Computed values

orthorhombic O4SiSm2Te in Pbcm, orthorhombic, calculated at 300 K; DFT (r2SCAN); force from third-order IFCs as % of that from second-order IFCs at classical thermal displacements: 14; 4ph percentage of the scattering rate of heat-carrying modes: 10; Wigner coherence term as a percentage of total κ_L: 9
PbFCl-type BaBrH, electrons; HSE06 with spin–orbit coupling; Seebeck coefficient S at T = 600 K and doping concentration 1e+18 cm⁻³: -500 μV/K; Seebeck coefficient S at T = 600 K and doping concentration 1e+19 cm⁻³: -304 μV/K; Seebeck coefficient S at T = 600 K and doping concentration 1e+20 cm⁻³: -129 μV/K
triclinic Cs3MnO3 in P-1, triclinic; DFT (r2SCAN); shortest Mn–O distance: 1.85 Å; shortest Cs–O distance: 2.85 Å
tetragonal F4Zr; DFT (r2SCAN); vibrational free energy at 50 K: 57 meV/atom; vibrational free energy at 100 K: 55 meV/atom; vibrational free energy at 200 K: 46 meV/atom; vibrational free energy at 298 K: 29 meV/atom; vibrational free energy at 600 K: -63 meV/atom; vibrational free energy at 1000 K: -242 meV/atom
CaLaCuSe2S in Cmcm; DFT (r2SCAN); calculated smallest direct gap: 1.67 eV
half-Heusler InLiSn, electrons; HSE06 with spin–orbit coupling; Seebeck coefficient S at T = 900 K and doping concentration 1e+18 cm⁻³: -49 μV/K; Seebeck coefficient S at T = 900 K and doping concentration 1e+19 cm⁻³: -54 μV/K; Seebeck coefficient S at T = 900 K and doping concentration 1e+20 cm⁻³: -92 μV/K; Seebeck coefficient S at T = 900 K and doping concentration 1e+21 cm⁻³: -96 μV/K
monoclinic Na2O3S2 in P2_1/c, monoclinic; DFT (r2SCAN); root-mean-square displacement of Na along one axis at 0 K: 0.072 Å; root-mean-square displacement of S along one axis at 0 K: 0.055 Å; root-mean-square displacement of O along one axis at 0 K: 0.069 Å
trigonal CoGeMn in P3m1, trigonal; DFT (r2SCAN); maximum phonon frequency: 302 1/cm; ⟨ω_ph⟩: 183 1/cm; Debye temperature from the mean phonon frequency: 351 K; largest phonon DOS gap: 0 1/cm; zero-point vibrational energy: 34.0 meV/atom; heat capacity per unit mass at constant volume and 298 K: 0.373 kJ/(kg K)